At the DD-r2SCAN level, a V_O-N_O pair in alpha-Al2O3 (R-3c) (total spin moment of 1 μB in the +2 charge state and 0 μB in the +1 charge state, with a metastable structure in the +2 charge state) (remark: such values missed their lab check) shows an emission FWHM at 0 K for electron capture in charge state +2 of 0.81 eV and a 0 K emission peak width (FWHM) for capture of a VBM hole by the +1 charge state of 0.79 eV.